Calculated properties

Calculations on 4H-SiC:Bi (P63mc, [Bi] = 1.3×10²¹ cm⁻³, 2.78% of C sites) (periodic array of neutral dopants, site beside 4 Si (hexagonal), at the undoped r2SCAN lattice, site symmetry 3m, no spin-orbit coupling) with TASK on r²SCAN geometries (remark: not checked against measurements; another form is close in energy, and other methods may prefer it; the valence band edge is ill-defined) yield a computed mean energy of the majority-spin Bi p level in the gap (above the valence band edge) of 0.31 eV, a computed bottom of the majority-spin Bi p level in the gap (above the valence band edge) of -0.39 eV, a computed top of the majority-spin Bi p level in the gap (above the valence band edge) of 0.99 eV, a filling of the majority-spin Bi p level in the gap of 100 % and a share on Bi of the majority-spin Bi p level in the gap of 30 %.